Simulation summary

According to RPBE on rescaled r2SCAN geometries, I trapped at a vacancy of Al in PtAl2 (Fm-3m) (remark: not checked against measurements; the lowest interstitial has a host atom off its site, which may take a high barrier to reach; in the undisturbed crystal it would dissolve less, bind to vacancies much more strongly and perhaps move faster) has a log10 of the vacancies per host atom needed to trap half of the I (100 °C) of -18.7, a log10 of the vacancies per host atom needed to trap half of the I (400 °C) of -10.1 and a log10 of the vacancies per host atom needed to trap half of the I (800 °C) of -6.1.